Sb2Te3 in R-3m, no. 166, tetradymite structure, tensile strain along [0001], remaining stress components zero; rev-vdW-DF2 (remark: not checked against measurements); engineering strain corresponding to the ideal tensile strength: 11 %
Be in P63/mmc, in tension along [2-1-10], other stresses relaxed; PBEsol (remark: not checked against measurements); engineering strain corresponding to the ideal tensile strength: 13.2 %
CuI in F-43m, no. 216, tensile axis ∥ [110], all other σ_ij = 0; RPBE (remark: not checked against measurements; in r2SCAN an instability sets in before the peak); engineering strain corresponding to the ideal tensile strength: 15 %
InP in P63mc, wurtzite structure, in tension along [10-10], other stresses relaxed; RPBE (remark: not checked against measurements); engineering strain corresponding to the ideal tensile strength: 16.4 %
Si3N4 in P31c, no. 159, α-Si3N4-type, uniaxial tension along [2-1-10], other stresses relaxed; PBEsol (remark: not checked against measurements); engineering strain corresponding to the ideal tensile strength: 17.5 %
ZnSe in F-43m, no. 216, tensile axis ∥ [110], all other σ_ij = 0; r²SCAN (remark: not checked against measurements); engineering strain corresponding to the ideal tensile strength: 27.5 %
CoAl in Pm-3m, in tension along [221], other stresses relaxed; r²SCAN (remark: not checked against measurements; run without spin, though a magnetic state lies lower at the highest stress; in r2SCAN an instability sets in before the peak); engineering strain corresponding to the ideal tensile strength: 25 %
NbAl3 in I4/mmm, no. 139, D0₂₂-type, tensile strain along [001] with all other stress components relaxed; PBEsol (remark: not checked against measurements; in r2SCAN an instability sets in before the peak); engineering strain corresponding to the ideal tensile strength: 25 %